Computed values

Calculations on a 5-layer stack of InSe in AbbA BccB CaaC AbbA CaaC stacking (stacking notation starts at the bottom, capitals mark anions) with optB86b-vdW (remark: not checked against measurements; sensitive to the choice of valence shells) yield a separation of the closest atomic planes of layers 1 and 2 (numbered bottom to top) of 3.013 Å, a separation of the closest atomic planes of layers 2 and 3 (numbered bottom to top) of 3.011 Å, a separation of the closest atomic planes of layers 3 and 4 (numbered bottom to top) of 3.010 Å and a separation of the closest atomic planes of layers 4 and 5 (numbered bottom to top) of 3.012 Å.